the gas-phase reaction [BMe2(OAc)]2 → 2 BMe2(OAc) was studied in a collision-limit estimate on CCSD(T)//PBE0-D3(BJ) (remark: not checked against measurements; at the collision or kT/h limit), where its upper-limit estimate of log10(k$_∞$ / s⁻¹) at T = 200 °C equals 13.0.

Within binary-encounter-Bethe (BEB) theory on Hartree-Fock orbitals with an ωB97M-V threshold, gaseous SeMe(tBu) (name: (tert-butyl)(methyl)selenium) (remark: not checked against measurements) is found to have a total ionisation cross section σ$_{ion}$ for 70 eV electrons of 17.9 Å², a total ionisation cross section σ$_{ion}$ for 100 eV electrons of 17.2 Å², a total ionisation cross section σ$_{ion}$ for 200 eV electrons of 13.3 Å², a total ionisation cross section σ$_{ion}$ for 500 eV electrons of 7.66 Å² and a total ionisation cross section σ$_{ion}$ for 1000 eV electrons of 4.61 Å².

Within PBEsol, the band of the antisymmetric C-H stretch of CH3 bonded to In (2 modes per cell) at the reacting site after the step InMe3 → InMe2* + Me* on pristine Mo(110) slab (in-plane cell area of 1.1 nm²) (remark: not checked against measurements; the product may have lower forms) is found to have a per-cell infrared absorption intensity for light polarized normal to the surface of 0.1 km/mol.

amorphous Ti60N15O25 (melt-quenched) was studied in r2SCAN on PBEsol geometries (remark: a learned potential made the glass), where its approximate relative weight of Ti states in the projected DOS at E$_F$ equals 95 %, its approximate relative weight of N states in the projected DOS at E$_F$ equals 2 % and its approximate relative weight of O states in the projected DOS at E$_F$ equals 3 %.

Within collision-limit rate theory on r2SCAN-D4//ωB97X-D3(BJ), the gas-phase ligand exchange Sc(Me-amd)Cp2 + AlH3 → ScH(Me-amd)Cp + AlH2Cp (Me-amd: N,N'-dimethylacetamidinate) (remark: not checked against measurements; no saddle was found, and the real rate may be far lower; the pair may be trapped as a complex) is found to have a decadic logarithm of an upper limit on the reaction rate constant in cm³ per molecule per second at 100 °C in the high-pressure limit of -23.1, a decadic logarithm of an upper limit on the reaction rate constant in cm³ per molecule per second at 200 °C in the high-pressure limit of -19.8, a decadic logarithm of an upper limit on the reaction rate constant in cm³ per molecule per second at 300 °C in the high-pressure limit of -17.6 and a decadic logarithm of an upper limit on the reaction rate constant in cm³ per molecule per second at 400 °C in the high-pressure limit of -16.0.

Within harmonic transition-state theory on rev-vdW-DF2, the step H$_2$O* → OH* + H* on TMM-precovered Ru(0001) (2.9 TMM/nm²) (1.02 nm² cell, tmm: trimethylenemethane) (remark: this method missed its lab check on clean surfaces' barriers) is found to have a log₁₀ of the forward rate constant k$_f$ (s⁻¹) at 200 °C of 5.7, a log₁₀ of the forward rate constant k$_f$ (s⁻¹) at 300 °C of 6.4, a log₁₀ of the forward rate constant k$_f$ (s⁻¹) at 400 °C of 6.9, a log10 of the reverse rate constant in s⁻¹ at 300 °C, per site at unit coverages of 4.2 and a log10 of the reactive sticking coefficient at 300 °C, neglecting site blocking by the layer of -5.5.

Ni(iPr-amd)2 adsorbed on Al/Ni-terminated NiAl(110) precovered with 0.6 iPr-amd per nm² (1.64 nm² cell, iPr-amd: N,N'-diisopropylacetamidinate) was studied in rev-vdW-DF2 (remark: this method missed its lab check on clean surfaces; the layer rearranges into a higher form than its reference, and a lower one may exist), where its adsorbate binding energy (negative = attractive) equals -1.64 eV and its adsorption energy relative to that on the clean surface (positive = destabilized) equals 0.43 eV.

Within RPBE//rev-vdW-DF2, the reaction HCOOH* → COOH* + H* on Rh(111) precovered with 1.3 hfac per nm² (1.57 nm² cell, hfac: hexafluoroacetylacetonate) is found to have an intrinsic activation energy of the surface step, from the adsorbed reactant of 0.56 eV and a reverse reaction barrier with respect to separately adsorbed products of 1.01 eV.

Within PBE0-D3(BJ) on r2SCAN+rVV10 geometries, the reaction Si-O + HCl → Si-Cl + H-O of one molecule with one Si-O bond in amorphous-phase Hf$_2$Si$_2$O$_5$N$_2$ (a single 1.61 Å bond, picked for its low TS energy, between the attacked Si (bound to 3 O, 1 N) and the leaving O (bound to 2 Si, bond angle 176°)) (remark: barely checked against measurements; a learned potential made the glass; probably about 0.2 eV too low, to judge by coupled cluster on molecules; the search is unsure in glasses with a metal; includes the molecule's move from another atom, where it may react more easily; the attacked bond doesn't fully break; a higher saddle may lie on the way) is found to have an energy barrier relative to the most stable pre-reaction complex at the bond of 0.78 eV.

gaseous Mo(vtms)(CO)5 (name: pentacarbonyl(vinyltrimethylsilane)molybdenum) was studied in binary-encounter-Bethe (BEB) theory on Hartree-Fock orbitals with an ωB97M-V threshold (remark: not checked against measurements), where its total ionisation cross section σ$_{ion}$ for 50 eV electrons equals 30.6 Å², its total ionisation cross section σ$_{ion}$ for 70 eV electrons equals 33.3 Å², its total ionisation cross section σ$_{ion}$ for 100 eV electrons equals 33.2 Å², its total ionisation cross section σ$_{ion}$ for 200 eV electrons equals 27.2 Å², its total ionisation cross section σ$_{ion}$ for 500 eV electrons equals 16.4 Å² and its total ionisation cross section σ$_{ion}$ for 1000 eV electrons equals 10.1 Å².

Substitutional cobalt on the lanthanum site in hexagonal La$_2$O$_3$ was studied in G₀W₀@r2SCAN + r2SCAN relaxation energies (remark: less sure for a partly filled d or f shell; r2SCAN misplaces the host's 4f levels; a charge may not be stable; an unsure finite-size correction; the host's gap may be too narrow; not converged with the cell's size; not checked against measurements), where its transition level (3-/4-) above E$_v$ equals 5.21 eV.

An O atom (bonded to 1 Ga and 2 Zn; 2.68 Å from the defect) at an O vacancy holding one H (charge -1; as H on metal; the missing O was bonded to 1 In and 2 Ga; nearest metals Ga at 1.9 Å, Ga at 1.9 Å, Zn at 3.0 Å, Ga at 3.1 Å and Ga at 3.2 Å) in amorphous phase of In-Ga-Zn-O with 1:2:1 cation stoichiometry was studied in HSE06 on r2SCAN geometries (remark: such values missed their lab check; a learned potential made the glass; it may ionize in a larger cell; metals trap two of the electrons, and in HSE06 such forms are almost never as stable as charge +1; includes a lasting rearrangement of the glass), where its ¹⁷O quadrupole coupling C_Q (eQV_zz/h) equals 4.87 MHz.

Rh on Ti's site in rutile TiO2 (P42/mnm) (net spin 2 μB at charge +1 and 1 μB at charge 0, in a metastable form at charge +1 and 0) was studied in r2SCAN (remark: depends on the cell's size; the host also self-traps holes; such energies were too low in their lab check), where its vertical photoionisation energy for hole release from charge state +1 equals 1.00 eV.

Within LDA on r2SCAN+rVV10 geometries, a shorted capacitor of wurtzite Al0.86B0.14N (0001) between Ru(0001) electrodes (8 cation planes thick, ordered alloy with zigzag chains of the rarer cation, hcp Ru strained to fit the film, single domain) (remark: the same calculation in HSE06 missed its lab check; an interface reacted) is found to have an n-type Schottky barrier with polarisation pointing away from the interface of 2.55 eV, an n-type Schottky barrier with polarisation pointing towards the interface of 3.16 eV, a hole SBH at the interface on the tail side of the polarization vector of 2.04 eV and a Φ$_p$ (P pointing toward the interface) of 1.43 eV.

Within HSE06, interstitial O in amorphous Ga-Zn oxide (Ga:Zn = 1:1) (at a site where it rests at charge 0 as a peroxide ion, with O bonded to Ga at 1.92 Å, Ga at 1.93 Å, and O bonded to Zn at 2.04 Å, Zn at 2.13 Å, Fermi level at the conduction band minimum, against ½O2) (remark: a learned potential made the glass; not checked against measurements, and a related check on crystals missed; one site in one model; may include the glass's own relaxation) is found to have an E^f (q = 0) of 1.18 eV.

Within DD-r2SCAN, a hafnium–carbon defect pair (Hf$_{Si}$–C$_{Si}$) in β-Si$_3$N$_4$ (minimum-energy configuration at every charge state) (remark: not checked against measurements) is found to have a relaxation volume ΔV$_{rel}$ of the 0 charge state of 5.0 Å3, a formation energy sensitivity to equibiaxial tensile strain in the (001) plane for the defect with charge 0, ∂E$_{form}$/∂ε of -268 meV/%, a strain derivative of the defect formation energy for uniaxial stress along [100] (tensile strain positive), charge state 0, minimum over defect orientations of -253 meV/% and a maximum ∂E$_{form}$/∂ε over orientations, uniaxial tension along [100] with lateral relaxation, charge state 0 of 40 meV/%.

the aqueous oxidation of the Si-Sb bond of SiH2(OH)-SbH2 (a cluster model of antimony-doped silicon) by H2O2 with F⁻ (microsolvated by 3 additional waters, 1 M etchant with its components preassociated, oxidation via a stepwise route) was studied in ωB97M-V/C-PCM//B3LYP-D4 (remark: this method missed its lab check; the change with temperature is unreliable), where its log10 of the Eyring rate constant per bond (s⁻¹) at 80 °C and 1 M preassociated etchant equals 2.9.

Within r2SCAN+rVV10, one triplet O2 molecule in amorphous-phase Ta$_3$N$_5$ (lowest-energy site in one cell, centered 2.54 Å from the nearest atom of the pristine glass, shortest contact O–Ta 2.36 Å) (remark: not checked against measurements; a learned potential made the glass; bonds of the glass change; the search can miss sites where the gas takes an electron or reacts; for the intact gas, which may also react with the glass; the gas is partly an ion, which semilocal DFT favours; some of the gas's spin passes to the glass) is found to have a solution energy E$_{sol}$ (gas-phase reference, negative = bound) of 0.56 eV and a zero-point vibrational energy (ZPVE) correction to the solution energy of 0.05 eV.

Within r2SCAN, a Zn atom (with a share of the trapped electrons; neighbours O at 1.93, 2.00 and 2.01 Å; nearest metal In at 2.52 Å; 1.86 Å from the defect) at an O vacancy (charge 0; the missing O was bonded to 3 In and 1 Zn; nearest metals In at 1.7 Å, Zn at 1.9 Å, In at 2.5 Å, In at 2.6 Å and In at 3.2 Å) in amorphous phase of In-Ga-Zn-O with 2:1:3 cation stoichiometry (remark: such values missed their lab check; a learned potential made the glass; includes a lasting rearrangement of the glass) is found to have a ⁶⁷Zn quadrupolar coupling constant C_Q of 14.7 MHz and an EFG tensor asymmetry of 0.16.

Within PBEsol on rescaled r2SCAN geometries, the Cl-O pair (Cl off-centre on a vacant Ir site and O off-centre on a vacant Ir site) in Ir (Fm-3m) (108-site supercell, 2.23 Å apart, on lattice sites 2.72 Å apart, sharing no host neighbours, Cl beside 4 Ir, O beside 2 Ir) (remark: the same calculation in r2SCAN missed its lab check on indium's pairs in Cu and Ag; may include binding to the vacancies beside the guests; the interaction reaches far, so further shells and periodic images may matter) is found to have a binding energy (positive for attraction) of 0.925 eV.

Within DD-r2SCAN, substitutional rhenium on the indium site in cubic InP (F$\bar{4}$3m, No. 216) (net spin moment: 1 μB for charge +1, 0 μB for charge 0) (remark: such values missed their lab check) is found to have a lattice relaxation energy in charge state +1, starting from the relaxed structure of charge state 0 of 0.09 eV, a Huang–Rhys factor on the q = +1 potential energy surface, starting from the q = 0 structure of 4.5, an effective phonon energy ħΩ in charge state +1, along the +1/0 configuration coordinate of 17 meV, a lattice relaxation energy in charge state 0, starting from the relaxed structure of charge state +1 of 0.10 eV, a Huang–Rhys factor on the q = 0 potential energy surface, starting from the q = +1 structure of 4.5 and an effective phonon energy ħΩ in charge state 0, along the +1/0 configuration coordinate of 18 meV.

Within r2SCAN, an O atom (bonded to 4 In; 3.10 Å from the defect) at interstitial H (charge +1; as a hydroxyl; nearest metals In at 2.4 Å, In at 2.7 Å, In at 2.7 Å, In at 2.8 Å and In at 2.8 Å) in In$_2$O$_3$ with an amorphous structure (remark: such values missed their lab check; a learned potential made the glass) is found to have a ¹⁷O quadrupole coupling C_Q (eQV_zz/h) of 2.07 MHz and an EFG tensor asymmetry of 0.32.

Within DD-PBE0 on HSE06 geometries, F on O's site next to Ta on Hf's site in HfZrO4 (Pc) (polar orthorhombic phase, Hf and Zr in alternate (001) planes, charge -1, spin 1/2, on the O site with 2 Hf and 2 Zr at a mean 2.19 Å, about C1 symmetry) (remark: this charge is never the stable one) is found to have a summed spin population Σρ(F) of 0.01 electrons, a summed spin population Σρ(Hf) of 0.05 electrons, a summed spin population Σρ(O) of 0.27 electrons, a summed spin population Σρ(Ta) of 0.56 electrons and a summed spin population Σρ(Zr) of 0.12 electrons.

An F atom (bonded to C; one of 6 alike) of intact adsorbed hexafluoroacetylacetone (enol) on bare Pt(111) (coverage 0.94 per nm²) was studied in r2SCAN ΔSCF on r2SCAN+rVV10 geometries (remark: not checked against measurements), where its core-level F 1s binding-energy shift (relative to F bonded to C in gaseous Hhfac, a mean over 6 such atoms, after adding the adsorbate-free surface's work function) equals -1.89 eV, its initial-state part of the F 1s shift (relative to F bonded to C in gaseous Hhfac, a mean over 6 such atoms, after adding the adsorbate-free surface's work function) equals -0.01 eV and its final-state (screening) part of the F 1s shift (relative to F bonded to C in gaseous Hhfac, a mean over 6 such atoms, after adding the adsorbate-free surface's work function) equals -1.88 eV.

Within HSE06 ΔSCF on r2SCAN+rVV10 geometries, a C atom (bonded to H and 2 C; one of 5 alike) of intact adsorbed aniline on pristine α-Al$_2$O$_3$(1$\bar{1}$02) (coverage = 0.82/nm2) (remark: not checked against measurements) is found to have a core-electron binding-energy shift of C 1s relative to C bonded to H and 2 C in aniline vapour, averaged over 5 such atoms of 0.31 eV.

Within r2SCAN, a Si dangling bond (backed by three N) with B in place of the Si near the interface of Si3N4 on the polar faces of Al0.25Ga0.75N (1.0 Å into the amorphous Si3N4 from interface 2, the N face, (000-1), of Al0.25Ga0.75N against Si3N4) (remark: one site in one model; not checked against measurements) is found to have a passivation reaction energy (negative if exothermic) exchanging atoms with α-rhombohedral B and Si (Fermi level at mid-gap of Al0.25Ga0.75N) of 0.34 eV.

Within r2SCAN, MgZnO$_2$, Pmc2₁ phase, with 12.5% of Mg replaced by Al (2.6 × 10^21 cm^-3) (ordered-alloy model, periodic arrangement of neutral dopant atoms, cell size and shape as in the undoped r2SCAN bulk) (remark: the same calculation in HSE06 missed its lab check) is found to have a spin-orbit-induced relative change in m*$_{opt}$ of the undoped host at equivalent rigid-band electron doping of 0.0 %.

Within r2SCAN+rVV10, a cluster of 3 Ni atoms on the bare TiC(100) surface (minimum-energy surface-parallel geometry) is found to have a shortest intracluster Ni–Ni distance of 2.27 Å, a shortest distance to a surface C atom of 1.82 Å, a Q$_{Bader}$ of the cluster of 0.05 e, a net spin magnetization of the cluster by Hirshfeld partitioning of 2.3 Bohr magnetons and an E$_{adh}$ (vs. isolated cluster at its as-adsorbed geometry, positive if bound) of 7.23 eV.

rock salt Al0.67Sc0.33N with Ca on 2.08% of the cation sites and Ti on 2.08% of the cation sites (stress-free, one quasi-random Al30Sc16TiCaN48 cell) was studied in HSE06 on r2SCAN+rVV10 geometries (remark: the same calculation in r2SCAN+rVV10 missed its lab check), where its ΔE vs. wurtzite (B4) equals 112.9 meV per formula unit.

Within r2SCAN-D4//ωB97X-D3(BJ), an intermediate of the gas-phase ligand exchange Co(Me-amd)2 + AlH3 → CoH(Me-amd) + AlH2(Me-amd) (quartet, with both the old and the new bonds; Me-amd: N,N'-dimethylacetamidinate) (remark: not checked against measurements) is found to have a relative enthalpy at 298 K (vs. separated reactants) of -236.7 kJ/mol.

The etch step (*O)3SiF + HF(g) → (*O)2SiF2 + *OH (HF breaking the Si-O back bond; biaxially strained by +2%) on α-cristobalite SiO2(101) with 4.9 single silanols per nm² (1.70 nm² cell) was studied in r2SCAN+rVV10 (remark: not checked against measurements), where its reactant adsorption energy (negative if bound) equals -0.75 eV, its ΔE (separated reactants → product) equals -0.20 eV and its ΔE$_r$ for the best of the sites examined (separated reactants to product) equals -0.45 eV.

Within r2SCAN with semicore states, an In atom (bonded to 5 O at 2.08 to 2.18 Å) in amorphous In-Ga oxide (In:Ga = 2:1) (defect-free, quenched sample 3) (remark: such values missed their lab check, which had only other elements; a learned potential made the glass) is found to have a nuclear quadrupole interaction constant C_Q(¹¹⁵In) of 240 MHz.